- ZrTaSnSe$_6$ [#156]: rVV10 formation energy -0.7 eV/atom
- LiMgBN$_2$ [#119]: BLYP static dielectric constant 6
- VHgBr4 [C2/m]: rVV10 (remark: not the ground state) average DOS within approximately ±0.2 eV of the Fermi level 0.599 states/eV per atom, spin polarization near the Fermi level 75.16 %, G$_{VRH}$ 9.26 GPa, polycrystalline Young's modulus (Hill) 24.61 GPa, maximum atom-resolved spin moment 2.406 μ_B, ν$_{VRH}$ 0.329
- ScAgCr2O8 [I-4m2]: HSE06 average electron effective mass 1.25 m0